Calculated properties

1. reaction Ru(acac)2(CO)2* → Ru(acac)(CO)2* + acac* on Ru(0001) precovered with 1.3 acac per nm², 1.59 nm² cell, acac: acetylacetonate: harmonic transition-state theory on optB88-vdW//rev-vdW-DF2 (remark: the same calculation in rev-vdW-DF2 missed its lab check on clean surfaces' barriers; the barrier may be too high, as the path starts above the reactants' lowest state; any barrier to entering the layer is left out; the saddle is mainly another motion than the bond's breaking; may be too fast, as any rise to the separated fragments isn't counted) log10 of the reaction probability per collision from the gas (300 °C, if the layer doesn't block it) 0.0
2. monoclinic InGaZnO4 [P2/m, No. 10], antisite Zn on the Ga sublattice, Ga and Zn ordered in rows, charge 0, spin 1/2, about Cs symmetry, nucleus: O with 3 Zn at 1.98 to 1.99 Å and 1 Ga at 2.00 Å, 2.62 Å from the atom with the most spin: HSE06 hybrid DFT principal ¹⁷O hyperfine value (smallest in size) 3.77 MHz, principal ¹⁷O hyperfine value (middle in size) 3.82 MHz, principal ¹⁷O hyperfine value (largest in size) -40.1 MHz, core-polarization part of the isotropic ¹⁷O hyperfine coupling 12.4 MHz
3. cyclopentadienyl adlayer on Al-terminated Al3Ti(110), surface cell area 1.4 nm²: RPBE//rev-vdW-DF2 (remark: not checked against measurements) mean formation energy per adsorbate (0.7 per nm², against CH4(g) and H2(g)) 6.44 eV, mean formation energy per adsorbate (1.4 per nm², against CH4(g) and H2(g)) 6.47 eV, mean formation energy per adsorbate (2.1 per nm², against CH4(g) and H2(g)) 6.54 eV, mean formation energy per adsorbate (2.9 per nm², against CH4(g) and H2(g)) 6.74 eV, mean formation energy per adsorbate (3.6 per nm², against CH4(g) and H2(g)) 6.89 eV, mean formation energy per adsorbate (4.3 per nm², against CH4(g) and H2(g)) 7.06 eV
4. low quartz (SiO2), complex of P incorporated on the Si sublattice and Ga incorporated on the Si sublattice, charge -1, spin 1/2, about C1 symmetry, nucleus: Si with 4 O at 1.61 to 1.62 Å, 3.03 Å from the atom with the most spin: r2SCAN on HSE06 geometries (remark: this charge is never the stable one) net spin on the atom (in its Voronoi cell) 0.004 electrons
5. H-passivated Si(100)-2×1 with each dimer atom bonded to one H, reaction Si-H* + RuO4 → Si-(RuO4·H)*, 1.18 nm² supercell: HSE06-D3(BJ)//r2SCAN+rVV10 (remark: r2SCAN+rVV10 missed its lab check on barriers; a lower path may exist; a lower, reacted state exists; an electron probably moves on adsorption) activation barrier (from the adsorbed state) 0.12 eV
6. hydroxylated monoclinic HfO2(-111) slab carrying 2.3 bridging and 2.3 terminal OH groups per square nanometer, band of the bend of OH bonded to two Hf (mixed with the Hf-O stretch of OH bonded to two Hf; the 4th highest in wavenumber of 5 such; one mode per cell) at the reacting site after the step O-HfCl3* + H2O → O-HfCl2(OH)* + HCl (earlier: HfCl4 binds at O-H and loses Cl as HCl), cell area 1.3 nm²: rev-vdW-DF2 (remark: not checked against measurements; the product may have lower forms) infrared intensity (per cell, field normal to the surface) 3.3 km/mol
7. orthorhombic Fe3Al2Si4 [Cmcm, No. 63], structure optimized with r2SCAN, axes chosen so that b > c > a: HSE06 + Boltzmann transport with a constant mean free path (remark: not checked against measurements) transverse orbital magnetoresistance Δρ/ρ (averaged over three axes, with field times mean free path at 100 T nm) 0.43 %, transverse orbital magnetoresistance Δρ/ρ (averaged over three axes, with field times mean free path at 1000 T nm) 30 %, longitudinal orbital magnetoresistance Δρ/ρ (averaged over three axes, with field times mean free path at 100 T nm) 0.12 %, longitudinal orbital magnetoresistance Δρ/ρ (averaged over three axes, with field times mean free path at 1000 T nm) 4.4 %
8. bare TiN(100) slab, reaction [C2H3O2]* + MoOF4 → F* + [C2H3O2]MoOF3* at a full inhibitor layer of acetic acid (bound by AcOH → C2H3O2* + ½ H2; 5.6 per nm²), 1.78 nm² supercell: r2SCAN+rVV10 reacting Mo-O distance at the transition state 2.86 Å, reacting F-Ti distance at the transition state 4.12 Å, reacting Mo-F distance at the transition state 1.89 Å, reacting O-Ti distance at the transition state 2.72 Å